First-principles data

- amorphous 5:1:6 indium-gallium-zinc oxide, In atom (with a share of the trapped electrons; neighbours O at 2.11, 2.12 and 2.23 Å; H at 1.80 Å; nearest metal In at 2.99 Å; 1.53 Å from the defect) at an O vacancy holding one H (charge -1; as H on metal; the missing O was bonded to 4 In; nearest metals In at 1.5 Å, In at 2.1 Å, In at 2.2 Å, In at 2.5 Å and Zn at 3.7 Å): HSE06 ΔSCF on r²SCAN geometries (remark: not checked against measurements; a learned potential made the glass; it may ionize in a larger cell; metals trap two of the electrons, and in HSE06 such forms are almost never as stable as charge +1; without the cell's charged background, about 0.2 eV higher per unit of positive charge) In 3d binding energy relative to the average for indium in the defect-free film -0.62 eV
- gaseous SnFI, name: fluoroiodotin: G0W0@ωB97X-D3(BJ)//ωB97X-D3(BJ) (remark: not checked against measurements) negative of the energy of occupied level 2 relative to vacuum, counted from the highest, degenerate levels grouped 10.1 eV, negative of the energy of occupied level 3 relative to vacuum, counted from the highest, degenerate levels grouped 10.1 eV, negative of the energy of occupied level 4 relative to vacuum, counted from the highest, degenerate levels grouped 13.1 eV, negative of the energy of occupied level 5 relative to vacuum, counted from the highest, degenerate levels grouped 13.9 eV, negative of the energy of occupied level 6 relative to vacuum, counted from the highest, degenerate levels grouped 16.3 eV, negative of the energy of occupied level 7 relative to vacuum, counted from the highest, degenerate levels grouped 21.0 eV
- hydroxylated (010) surface of β-Ga₂O₃ with OH densities of 5.8 nm⁻² (terminal) and 5.8 nm⁻² (bridging), C atom (bonded to 3 H and O) of intact adsorbed MeOH, at a coverage of 0.73/nm²: r²SCAN ΔSCF on r²SCAN+rVV10 geometries (remark: not checked against measurements) C 1s XPS chemical shift from C bound to 3 H and one O in gaseous methanol -0.57 eV, initial-state part of the C 1s shift (relative to C bonded to 3 H and O in gaseous MeOH) 0.81 eV, final-state (screening) part of the C 1s shift (relative to C bonded to 3 H and O in gaseous MeOH) -1.38 eV
- hydroxylated α-cristobalite SiO₂(101) (single silanols, 4.9 OH/nm²), band of the C-H stretch of CH bonded to two C and Ru (5 modes per cell) at the reacting site before the step O-Ru(C5H5)(CO)2* + H2O → O-Ru(OH)(CO)2* + CpH (earlier: RuCpEt(CO)2 binds at O-H and loses Et as C2H6), 1.6 nm² supercell: r²SCAN+rVV10 (remark: not checked against measurements) out-of-plane IR intensity per cell 7.7 km/mol